{"compound": "rhombohedral Al2Zn3O6", "space_group": "R3m", "system": "on the lattice of Zn3Ga2O6", "method": "RS-DDH", "calculated lowest direct band-gap energy E_dir [eV]": 4.305}
{"compound": "tetragonal GaCoMg", "space_group": "I4mm", "system": "on the lattice of MgRuGa", "method": "SevenNet-0 (machine-learned potential)", "remark": "without LO-TO splitting", "highest-frequency Γ mode without LO–TO splitting [1/cm]": 287}
{"compound": "tetragonal SnCdAg2Se4", "space_group": "I-42m", "system": "+4.5% biaxial strain in the (110) plane", "method": "r²SCAN", "E_strained − E_unstrained [meV per atom]": 25.70, "⟨σ∥⟩ (tension positive) [GPa]": 3.237}
{"compound": "rhombohedral Hf2MgC", "space_group": "R-3m", "method": "WC", "remark": "doubtful: it includes the strain energy of another functional's geometry", "ΔE relative to P63/mmc [meV per atom]": -20.57}
{"compound": "orthorhombic Ni4Fe", "space_group": "Immm", "system": "+3% biaxial strain in the (100) plane, other dimensions held", "expt.": "unstrained Ni0.8Fe0.2 (alloy, Fm-3m): saturation moment per atom 1 μB", "method": "HSE06", "net spin moment [μB per atom]": 1.3}
{"compound": "tetragonal Fe5W3", "space_group": "P4/mmm", "method": "HSE06", "remark": "without LO-TO splitting", "highest-frequency Γ mode without LO–TO splitting [1/cm]": 319}
{"compound": "orthorhombic ordered Sn0.125Ge0.625Si0.25", "space_group": "Cmm2", "system": "+1.5% biaxial strain in the (001) plane", "method": "vdW-DF2", "average DOS within approximately ±0.2 eV of the Fermi level [states/eV per atom]": 0.067, "E_strained − E_unstrained [meV per atom]": 2.854, "⟨σ∥⟩ (tension positive) [GPa]": 1.250}
{"compound": "orthorhombic PbClI", "space_group": "Pnma", "method": "SCAN0", "calculated bandgap energy [eV]": 4.4}
{"compound": "tetragonal GaTlS2", "space_group": "I4/mcm", "expt.": "GaTlS2 (C2/c): band gap 2.45 eV (direct)", "method": "sX-LDA", "calculated bandgap energy [eV]": 0.0}
{"compound": "trigonal Se", "space_group": "P3121", "system": "+1.5% uniaxial strain along [1-100], other dimensions held", "method": "HSE06+D3", "⟨dNN⟩ [Å]": 2.348, "shortest Se–neighbor distance in the first coordination shell [Å]": 2.348, "maximum first-shell Se–neighbour separation r_max [Å]": 2.349}
{"compound": "orthorhombic GaAl3C2O2", "space_group": "Fmm2", "system": "+1.6% uniaxial strain along [010]", "method": "HISS", "calculated bandgap energy [eV]": 2.6}
{"compound": "orthorhombic ordered Sn0.25Si0.25Ge0.5", "space_group": "Pmm2", "system": "at 1.5 GPa", "method": "r²SCAN", "a-axis length [Å]": 4.085, "unit cell dimension b [Å]": 4.103, "lattice parameter c [Å]": 5.820, "ρ_calc [g/cm³]": 4.971, "⟨dNN⟩ [Å]": 2.473, "shortest Si–neighbor distance in the first coordination shell [Å]": 2.432}